The (11-20) surface plane of Ti2PtCuAl2 (P-6m2) (thickness t = 6.5 Å) was studied in GGA-PBEsol, where its work function equals 4.75 eV.
CoIn6 (P4/mmm) was studied in r2SCAN meta-GGA, where its density of states within about 0.4 eV of the Fermi energy equals 0.581 states/eV per atom.
The (110) surface of FeCo2 (C2/m) (13.6 Å film) was studied in r2SCAN meta-GGA, where its work function equals 4.19 eV.
A Hf-for-Nb substitution (next to 2 Cu and 12 Nb) in Nb3Cu2 (I4/mmm) (1-in-15 replacement) was studied in r2SCAN meta-GGA, where its density of states within about 0.4 eV of the Fermi energy equals 0.608 states/eV per atom.
Within HSE06 hybrid DFT, the (10-11) surface plane of Ti7Sn4 (R-3m) (thickness t = 14.3 Å) (remark: doubtful: it includes the strain energy of another functional's geometry) is found to have a specific surface energy of 1.77 J m⁻².
The (010) surface plane of Sc2CoSi2 (C2/m) (thickness t = 3.9 Å) was studied in HSE06 hybrid DFT, where its theoretical band-gap energy equals 0.00 eV.
Within PET-OMat-S (machine-learned potential), the (010) surface plane of Sc3Te2S2 (C2/m) (thickness t = 9.4 Å) is found to have a specific surface energy of 0.62 J m⁻².
Within DFT-LDA, a neutral missing La atom (6-fold site) in La2CN3Cl (Cmmm) (28-atom supercell) is found to have a theoretical energy separation between the highest filled and lowest empty states of 0.333 eV.
The (001) surface plane of NiAu2Sn4 (C2/m) (thickness t = 5.8 Å) was studied in GGA-PBEsol (remark: doubtful), where its density of states within about 0.2 eV of the Fermi energy equals 0.582 states/eV per atom.
Ca3PdIn3Sn2 (P-62m) was studied in SevenNet-l3i5 (machine-learned potential), where its bulk modulus B equals 43 GPa.
N substituting for O (site 2 of 4) in LiBaPO4 (Cc) (1 in 24) was studied in HSE06 hybrid DFT, where its substitution energy E_sub equals 5.41 eV.
The (10-10) surface plane of Ca3PtAl3Sn2 (P-62m) (thickness t = 6.3 Å) was studied in GGA-PBEsol, where its specific surface energy equals 0.97 J m⁻².